{"formula": "BaAg2ZnF8", "sg": "P-1", "xc": "r2SCAN shifted to the HSE06 gap", "refractive index at 589 nm at 48° to the c axis": 1.56, "refractive index at 589 nm at 49° to the c axis": 1.84, "refractive index at 589 nm in a direction 39° from the a axis": 1.91}
{"formula": "AuSnSbTe3", "sg": "P21/m", "xc": "r2SCAN+rVV10 shifted to the HSE06 gap", "index of refraction for b-polarized light (589 nm)": 4.72, "refractive index n for 589 nm light polarised nearly normal to the b–c plane": 4.25, "refractive index at 589 nm at 7° to the c axis": 5.49}
{"formula": "URbI6", "sg": "C2/m, #12", "xc": "r2SCAN+rVV10 shifted to the HSE06 gap", "refractive index at 589 nm at 31° to the c axis": 2.38, "index of refraction for b-polarized light (589 nm)": 2.81, "refractive index at 589 nm in a direction 45° from the a axis": 2.93}
{"formula": "C14H10ClN3S", "sg": "P-1, #2", "xc": "r2SCAN+rVV10 shifted to the HSE06 gap", "refractive index at 589 nm at 43° to the c axis": 1.68, "RI at 589 nm (vibration direction 28° from b)": 1.92, "refractive index at 589 nm in a direction 28° from the a axis": 2.01}
{"formula": "RuMg2Ag3O6", "sg": "C2/m, #12", "xc": "r2SCAN shifted to the HSE06 gap", "refractive index at 589 nm in a direction 9° from the a axis": 2.82, "index of refraction for b-polarized light (589 nm)": 3.03, "refractive index at 589 nm nearly normal to the ab plane": 3.50}
{"formula": "sodium metathioborate", "sg": "R-3c, #167", "xc": "r2SCAN shifted to the HSE06 gap", "ordinary refractive index at 589 nm": 2.26, "refractive index n in the crystallographic c direction at λ = 589 nm": 1.82}
{"formula": "hafnium pyroarsenate", "sg": "C2/c, #15", "xc": "r2SCAN shifted to the HSE06 gap", "refractive index at 589 nm in a direction 7° from the a axis": 1.76, "index of refraction for b-polarized light (589 nm)": 1.77, "refractive index at 589 nm nearly normal to the ab plane": 1.79}
{"formula": "Co2IO6", "sg": "P2/m", "xc": "r2SCAN+U shifted to the HSE06 gap", "index of refraction for b-polarized light (589 nm)": 2.00, "refractive index at 589 nm in a direction 7° from the a axis": 2.49, "refractive index at 589 nm nearly normal to the ab plane": 2.92}